SnHf2SiO8 (#65) | DFT-LDA | electron effective mass: 0.41 m_e
B4PAsSb2 (#25) | HLE17 | electron effective mass: 0.38 m_e
BaCa2SrTaNbO9 (#156) | r2SCAN meta-GGA | electron effective mass: 0.80 m_e
Na2YScS4 (#164) | LDA (VWN) | electron effective mass: 0.68 m_e
Cs2KRhCl6 (Fm-3m) | TASK | electron effective mass: 1.50 m_e
CaPdO3 (P6322) | SG4 (remark: doubtful) | electron effective mass: 2.16 m_e
ScZn2SbS5O (#1) | DFT (PBEsol) | electron effective mass: 0.90 m_e
AlNbO4 (#109) | DFT (PBEsol) | electron effective mass: 1.61 m_e
CsBaCO3F (#187) | vdW-DF2 | electron effective mass: 0.54 m_e
KNa2BP2 (#139) | DFT (PBEsol) (remark: doubtful) | electron effective mass: 0.50 m_e
InGa3Al2Sb6 (#25) | DFT-LDA (remark: doubtful: the gap is so narrow that the bands may be inverted) | electron effective mass: 0.03 m_e
Sb3GaP4 (#156) | HISS+SOC | electron effective mass: 0.43 m_e
AuGaSe2 (#5) | DFT (PBEsol) | electron effective mass: 0.29 m_e
TiPb2O6 (#162) | DFT-LDA | electron effective mass: 0.25 m_e
BeCd3Se2Te2 (#5) | TM | electron effective mass: 0.12 m_e
BaSO4 (#141) | AM05 | electron effective mass: 0.54 m_e
TlNaCdSnS4 (I-4) | SCAN | electron effective mass: 0.55 m_e
BiInF6 (#148) | DFT (PBEsol) (remark: doubtful) | electron effective mass: 0.64 m_e
K7TaO6 (#146) | r2SCAN meta-GGA | electron effective mass: 0.60 m_e
CaMg2As2O8 (P-3) | r2SCAN meta-GGA | electron effective mass: 0.47 m_e
NaCaP (#129) | AK13 | electron effective mass: 1.25 m_e
Cs5H4F (R-3m) | HSE06 hybrid DFT (remark: doubtful) | electron effective mass: 0.57 m_e
Cs2RbKCl2F2 (#10) | r2SCAN meta-GGA | electron effective mass: 0.47 m_e
LiCd2AlO4 (#121) | r2SCAN+D3(BJ)-ATM | electron effective mass: 0.31 m_e
Sc2Se2Te (#71) | DFT (PBEsol) | electron effective mass: 0.41 m_e
Sn2GeSi5 (#35) | HSEsol+SOC | electron effective mass: 0.49 m_e
Cu2SiS2Se (#44) | TASK | electron effective mass: 0.35 m_e
SrCaSn2S4 (#10) | r2SCAN meta-GGA | electron effective mass: 0.29 m_e
Sr2ScSbO6 (#148) | r2SCAN+D3(BJ)-ATM | electron effective mass: 0.63 m_e
Li4TeSeS4 (#12) | r2SCAN meta-GGA | electron effective mass: 0.39 m_e
Mg4S5O3 (R3) | r2SCAN+D3(BJ)-ATM (remark: doubtful) | electron effective mass: 1.79 m_e
Ag2In2SeS3 (C2) | r2SCAN meta-GGA | electron effective mass: 0.11 m_e